DFT results

According to r²SCAN+rVV10, RuCp2 adsorbed on bare NiSi(010), in the setting Pnma, whose b is the shortest axis (coverage 0.89 per nm², intact) (remark: not checked against measurements; partly dissociated, with a bond stretched by over 18%; the thin slab distorts; the surface is metastable, as it has a lower form) has an adsorbate binding energy E_b (more negative = stronger binding) of -2.29 eV.
At the r²SCAN+rVV10//rev-vdW-DF2 level, the reaction Ru(tmm)(CO)3* → Ru(tmm)(CO)2* + CO* on Ru(10-15) precovered with 8.9 NH per nm² (1.69 nm² cell, tmm: trimethylenemethane) (remark: the same calculation in rev-vdW-DF2 missed its lab check on clean surfaces' barriers; the clean surface's value is doubtful) shows a coverage-induced shift of the transition-state energy from its clean-surface value, both relative to the gas phase of 3.08 eV.
At the HSE06 on r²SCAN geometries level, a Ga atom (bonded to 5 O at 1.86 to 2.06 Å) in amorphous In-Ga-Zn-O (In:Ga:Zn = 1:4:1) (defect-free, quenched sample 4) (remark: such values missed their lab check; a learned potential made the glass) shows a ⁷¹Ga quadrupolar coupling constant C_Q of -12.8 MHz.
According to HSE06-D3(BJ)//r²SCAN+rVV10, the reaction Al-O-H* + SiMe3(NMe2) → Al-O-SiMe3* + HNMe2 (next cycle's ligand exchange; following O-H* + AlMe3 → O-AlMe2* + CH4 and then O-AlMe2* + H2O → O-AlMe(OH)* + CH4 and then O-AlMe(OH)* + H2O → O-Al(OH)2* + CH4; the grafted Al is bonded to one O and one OH of the surface) on α-cristobalite SiO2(101) with 4.9 single silanols per nm² (1.63 nm² cell) (remark: r2SCAN+rVV10 missed its lab check on barriers; a higher saddle may lie on the way; the barrier may be largely the molecule's release from another site; the saddle covers only a later part of the step; the starting surface has a lower form) has an activation energy from the adsorbed state of 1.30 eV and a ΔE_TS (vs. separated reactants) of 0.02 eV.
According to r2SCAN, interstitial H in alpha-SnO (charge +1, C1 but nearly Cs symmetry, local vibrational mode: the highest of 3, mainly a stretch of O-H) (remark: the structure may be metastable in r2SCAN) has a fractional contribution of the defect's hydrogen atom to the kinetic energy of the mode of 0.94, a fraction of the mode's kinetic energy on one O atom 0.99 Å from the defect H atom of 0.06 and an angle between the c axis and the displacement of the defect H atom of 42 °.
According to r²SCAN+rVV10, the band of the torsion of CH3 bonded to three Mo (one mode per cell) at the reacting site before the step Me* → CH2* + H* (earlier: Me is adsorbed alone) on Mo(110) (clean) (1.1 nm² cell) (remark: such values missed their lab check in r2SCAN+rVV10) has a harmonic vibrational wavenumber ν̃ of 462 cm-1 and a harmonic frequency with H replaced by D of 328 cm-1.
According to PBEsol ΔSCF on r²SCAN+rVV10 geometries, a C atom (bonded to H, 2 C and Ir; C-C 1.45 to 1.53 Å, C-Ir 2.17 Å) of intact adsorbed (1,3-cyclohexadiene)(methylcyclopentadienyl)iridium on Ir(111), with a quarter layer of O in fcc hollows (2×2) (coverage 0.98 per nm²) (remark: its lab check passed, but had no case like this; partly dissociated, with a bond stretched by over 18%; a bond of the surface opens) has a C 1s binding energy (referenced to the Fermi level, calibrated to one measured line) of 283.63 eV.
At the r²SCAN+rVV10//rev-vdW-DF2 level, SiH2Cl2 adsorbed on Ni-terminated δ-Ni2Si(100) (axes b < a < c) precovered with 5.7 CO per nm² (1.05 nm² cell) (remark: the same calculation in rev-vdW-DF2 missed its lab check on clean surfaces; the layer rearranges into a higher form than its reference, and a lower one may exist; an adsorbed state may be short-lived; it may split as it lands) shows a ΔE_ads relative to the clean surface (positive = weaker adsorption) of 0.57 eV.
According to r²SCAN + transition-state theory, interstitial oxygen in amorphous indium gallium zinc oxide (In:Ga:Zn = 1:2:1) (mean over sites) (remark: a learned potential made the glass; not checked against measurements; it may sooner change its charge at some sites; a lower hop is often missed) has a log10 ν for the lowest-barrier move of the extra oxide ion, ν in s⁻¹, q = -2, at 100 °C of 2.0, a log10 ν for the lowest-barrier move of the extra oxide ion, ν in s⁻¹, q = -2, at 250 °C of 5.2 and a log10 ν for the lowest-barrier move of the extra oxide ion, ν in s⁻¹, q = -2, at 400 °C of 7.0.
At the r²SCAN-D4//ωB97X-D3(BJ) level, the reactant complex of the gas-phase ligand exchange Mo(CH2CHCH2)4 + Zn(C2H5)2 → Mo(CH2CHCH2)3(C2H5) + Zn(CH2CHCH2)(C2H5) (singlet) (remark: not checked against measurements) shows a H(298 K) − ΣH(free reactants, 298 K) of -24.2 kJ/mol.
At the DD-RSH-CAM level, Se at the P position in cubic Al3InP4 [P-43m] (an ordered alloy) (remark: a further charge may be stable; this method missed its lab check) shows a highest thermodynamically stable charge state of 1 e and a lowest stable charge state of 0.00 e.
At the HSE06 ΔSCF on r²SCAN geometries level, a Zn atom (with a share of the trapped electrons; neighbours O at 1.93, 2.00 and 2.12 Å; nearest metal Ga at 2.56 Å; 1.77 Å from the defect) at an O vacancy (charge 0; the missing O was bonded to 1 Ga and 2 Zn; nearest metals Ga at 1.5 Å, Zn at 1.8 Å, Zn at 2.1 Å, Ga at 2.8 Å and Ga at 3.3 Å) in a-GaZnO (Ga:Zn = 1:1) (remark: not checked against measurements; a learned potential made the glass) shows a ΔE_B(Zn 2p) with respect to the pristine-film Zn average of -0.17 eV.
According to PBE0-D3(BJ)/SMD//B3LYP-D4, F⁻-induced Ge–Sn bond scission in the GeSn model cluster GeH2(OH)-SnH3 in water (3 further explicit waters, etchant at 1 mol/L, direct path with no adduct) (remark: this method missed its lab check; the change with temperature is unreliable) has a lg(k/s⁻¹) per bond from Eyring theory at 80 °C and c(etchant) = 1 mol/L of -7.0.
According to RPBE-D3(0) on r²SCAN+rVV10 geometries, one P atom on free-standing monolayer 1H-WS2 with one S vacancy in the upper face (where it lands from above) has a total magnetic moment of 1 μ_B.
According to r²SCAN+rVV10, the Mo/o-Hf0.5Zr0.5O2/Mo stack in short circuit ((001)-oriented Pca2_1 film, (110)-oriented metal) (8 cation planes thick, ordered alloy, bcc Mo strained to fit the film, abrupt single-domain model, polarization counted from cubic fluorite, with Mg in place of all the outermost cations and 1 O removed for each outermost cation at its top interface, polarized toward the top interface) (remark: not checked against measurements; the film became distorted at an interface) has an out-of-plane electric field E_z inside the film (negative if antiparallel to P) of 3.6 MV/cm.
At the PBEsol level, a single Zr adatom at a close-packed step on vicinal V(110) shows a closest V contact distance at the base of the step of 2.50 Å, a q_B at the foot of the step of 0.41 e and an unsigned Hirshfeld atomic spin moment at the foot of the step of 0.00 μ_B.
At the HSE06 level, a substitutional S atom adjacent to a substitutional S atom in diamond cubic Si [Fd-3m] (in its lowest form at each charge) shows a relaxation volume for q = +2, E_F at the VBM of 1.1 Å3, a relaxation volume for q = +2, E_F at the CBM of -4.6 Å3, a biaxial strain coefficient of the formation energy ((001) plane, tensile strain positive) in charge state +2, Fermi energy at the valence-band maximum of -8 meV/%, a strain derivative of the defect formation energy for uniaxial stress along [110] (tensile strain positive), charge state +2, E_F at the VBM, minimum over defect orientations of -73 meV/% and a strain coefficient of the formation energy (tension positive) for uniaxial loading along [110] with free lateral relaxation, most positive over orientations, charge +2, Fermi level at E_V of 65 meV/%.
At the HSE06 on r²SCAN geometries level, an O atom (bonded to 1 Ga and 3 Zn; 3.78 Å from the defect) at interstitial H (charge -1; as a hydroxyl; nearest metals Zn at 2.5 Å, Zn at 2.5 Å, Zn at 2.7 Å, Ga at 2.8 Å and In at 3.1 Å) in amorphous In-Ga-Zn-O (In:Ga:Zn = 1:1:2) (remark: such values missed their lab check; a learned potential made the glass; it may ionize in a larger cell; metals trap two of the electrons, and in HSE06 such forms are almost never as stable as charge +1; includes a lasting rearrangement of the glass) shows an oxygen-17 quadrupolar coupling C_Q of -3.49 MHz.
At the rev-vdW-DF2 level, atomic H adsorbed on Al/Rh-terminated RhAl(110) precovered with 15.8 Al per nm² (1.01 nm² cell) (remark: the surface itself rearranges) shows a net QTAIM charge on the adsorbate of -0.70 e, an adsorption-induced work function shift Δφ of 0.35 eV and a highest harmonic wavenumber of the adsorbate of 1767 cm-1.
At the RPBE//rev-vdW-DF2 level, *CNH → *CN + *H on the Al/Ru-terminated RuAl(110) facet shows an energy barrier for the surface reaction from the adsorbed initial state of 0.58 eV.
According to ωB97M-V//ωB97X-D3(BJ), the gas-phase reaction Ru(C2H5)Cp(CO)2 + Si(OH)(OSiH3)3 → Ru(C2H5)(OH)(CO)2 + Si(OSiH3)3(cyclo[CHCHCHCHCH]) (second reactant: a molecular model of a lone silanol; surface modeled: silica) (remark: another of the model's groups binds in the highest saddle, which may lie too low) has a transmission coefficient κ (Eckart tunneling, highest TS, 100 °C) of 1, a transmission coefficient κ (Eckart tunneling, highest TS, 200 °C) of 1, a transmission coefficient κ (Eckart tunneling, highest TS, 300 °C) of 1 and a transmission coefficient κ (Eckart tunneling, highest TS, 400 °C) of 1.
According to r²SCAN+rVV10, the anatase polymorph of TiO2 with 2 O-site vacancies and substitution of 4 Ti by Al per 8 formula units (lowest arrangement found, stress-free, space group P1, the ideal anatase cell's axes a ≤ b) (remark: this method missed its lab check; the anatase cell is probably only metastable; the anatase cell is partly reconstructed) has a ratio of the soft-mode dielectric strength to the ionic permittivity along c of 0.12.
According to LDA, a bilayer of α-In2Se3-type In2S3 (fourfold side down) on α-In2Se3-type In2S3 (fourfold side up) midway between AcBbA BcCaB and AcBbA CaAbC stacking (at -2% biaxial strain, sites lettered from the bottom, anions in capitals) (remark: not checked against measurements; a layer's own planes slip at some shifts, so it may keep its form only by symmetry) has a total energy with respect to the AcBbA BcCaB configuration of 17.33 meV per unit cell and a d_int (distance between the layers' facing atomic planes) of 3.005 Å.
According to rev-vdW-DF2 with HSE06 band edges, interstitial Pt in ZnTe [F-43m] (with the pure elements as reservoirs) (remark: a lower state may be missing; not checked against measurements) has an energy of defect formation with the Fermi level at the gap centre of 1.56 eV and a q minimizing the formation energy E_f(q) at E_F = E_g/2 above the VBM of 0.00 e.
According to r²SCAN+rVV10//rev-vdW-DF2, the reaction Al(iPr-amd)I* → AlI* + iPr-amd* on Al/Cu-terminated θ-CuAl2(101) (iPr-amd: N,N'-diisopropylacetamidinate) (remark: the same calculation in rev-vdW-DF2 missed its lab check) has an energy barrier for the surface reaction from the adsorbed initial state of 1.38 eV.
According to r2SCAN, a Zn atom (neighbours O at 1.91, 2.03 and 2.04 Å; H at 1.73 Å; nearest metal In at 3.13 Å; 1.58 Å from the defect) at an O vacancy holding one H (charge 0; as H on metal; the missing O was bonded to 1 In and 2 Zn; nearest metals Zn at 1.6 Å, In at 2.1 Å, In at 2.5 Å, Ga at 3.0 Å and Zn at 3.0 Å) in amorphous In-Ga-Zn-O (In:Ga:Zn = 1:1:4) (remark: a learned potential made the glass; this form is never the stable one in HSE06) has a s-like net spin within the atom's PAW radius of -0.002 electrons, an on-site p spin magnetisation within the PAW radius of 0.003 electrons and a spin-up minus spin-down d occupation in the atom's PAW sphere of 0.008 electrons.
According to ωB97M-V/SMD//B3LYP-D4, the reaction of F⁻ and NH4⁺ with GeH(GeH3)(OH)-GeH3 in water breaking the Ge-Ge bond (cluster model of Ge) (3 further explicit waters, etchant at 1 mol/L, its parts already together, an alternative to the lowest path found, direct path with no adduct) (remark: this method missed its lab check; ωB97M-V's barriers for Ge and SiGe are far above those from measured etch rates) has a Gibbs free energy barrier at 25 °C (largest rise from the reactants or any preceding minimum) of 128.9 kJ/mol.
According to HSE06, Ti at the Al position in wurtzite AlN [P6_3mc] (charge -1, spin 1, about C3v symmetry, nucleus: N with 3 Al at 1.83 to 1.85 Å and 1 Ti at 2.07 Å, 2.07 Å from the atom with the most spin, mean of 3 alike) has a spin-up minus spin-down p occupation in the atom's PAW sphere of 0.002 electrons.
At the HSE06 level, Sn on Hf's site next to Sn on Hf's site in monoclinic HfO2 [P21/c] (charge +1, spin 1/2, about C1 symmetry, nucleus: Sn with 7 O at 2.03 to 2.36 Å, part of the defect, 2.17 Å from the atom with the most spin) (remark: the isotropic part lacks core polarization) shows a smallest-magnitude ¹¹⁹Sn A-tensor principal component of 116 MHz, an A(¹¹⁹Sn) principal value (middle in magnitude) of 120 MHz and a largest-magnitude principal value of the ¹¹⁹Sn hyperfine tensor of 134 MHz.
According to rev-vdW-DF2, Ni(Me-amd)2 adsorbed on Al/Ni-terminated NiAl(110) precovered with 7.3 CH3 per nm² (1.64 nm² cell, Me-amd: N,N'-dimethylacetamidinate) (remark: the surface itself rearranges; a bond is so stretched that an adsorbate may be little more than its pieces; the layer rearranges into a higher form than its reference, and a lower one may exist) has a net QTAIM charge on the adsorbate of -1.76 e, an adsorption-induced work function shift Δφ of -1.03 eV and a highest harmonic wavenumber of the adsorbate of 3138 cm-1.
According to ωB97M-V/C-PCM//B3LYP-D4, the aqueous cleavage of the Si-P bond of SiF3-PH2 (a cluster model of phosphorus-doped silicon) by HF (3 further explicit waters, etchant at 1 mol/L, associative path) (remark: this method missed its lab check; the change with temperature is unreliable) has a lg(k/s⁻¹) per bond from Eyring theory at 80 °C and c(etchant) = 1 mol/L of 5.1.
According to r²SCAN + Landauer transport, Ta at the Σ19 (331)[1-10] symmetric tilt CSL boundary in fcc Cu (substituting for Cu, 3.59 solute atoms per nm²) (remark: this method missed its lab check on pure metals' clean boundaries; may not be converged) has a solute contribution to the specific grain boundary resistance of 0.342 fΩ m², a Sharvin-corrected specific resistance of 0.596 fΩ m², an average electron reflection coefficient of 40.8 % and a Landauer conductance divided by cross-sectional area of 0.6848 ×10¹⁵ S/m².